Within r²SCAN+U+rVV10, caledonite (Pb5Cu2(CO3)(SO4)3(OH)6) is found to have a sizes of spin moments (with spin-orbit coupling, Cu) of 0.73 μB.
Within r²SCAN+U, monoclinic Ni2MnPtO8 (P2/m) is found to have a sizes of spin moments (with spin-orbit coupling, Ni) of 1.01 μB, a sizes of spin moments (with spin-orbit coupling, Mn) of 2.72 μB, a sizes of spin moments (with spin-orbit coupling, Pt) of 0.30 μB, a sizes of spin moments (with spin-orbit coupling, O) of 0.21 μB and a net spin moment (with spin-orbit coupling) of 3.07 μB per formula unit.
Within r²SCAN+U, trigonal LiCeSnCl6 (P-31c) is found to have a sizes of spin moments (with spin-orbit coupling, Ce) of 0.98 μB and a net spin moment (with spin-orbit coupling) of 0.99 μB per formula unit.
MgHf2Zr2 (Cmcm) was studied in r²SCAN, where its sizes of spin moments (with spin-orbit coupling, Zr) equals 0.19 μB and its net spin moment (with spin-orbit coupling) equals 0.62 μB per formula unit.
Within r²SCAN, orthorhombic Hf2Co2Zn (Immm) is found to have a sizes of spin moments (with spin-orbit coupling, Co) of 0.84 μB.
rhombohedral CaPuO4 (R-3m) was studied in r²SCAN, where its sizes of spin moments (with spin-orbit coupling, Pu) equals 1.81 μB and its net spin moment (with spin-orbit coupling) equals 1.93 μB per formula unit.
Within r²SCAN, Gd2Ir3Al9 (Cmcm) is found to have a sizes of spin moments (with spin-orbit coupling, Gd) of 7.10 μB.
cubic MgFeRhIr (F-43m) was studied in r²SCAN, where its sizes of spin moments (with spin-orbit coupling, Fe) equals 3.41 μB, its sizes of spin moments (with spin-orbit coupling, Rh) equals 0.55 μB, its sizes of spin moments (with spin-orbit coupling, Ir) equals 0.49 μB and its net spin moment (with spin-orbit coupling) equals 4.22 μB per formula unit.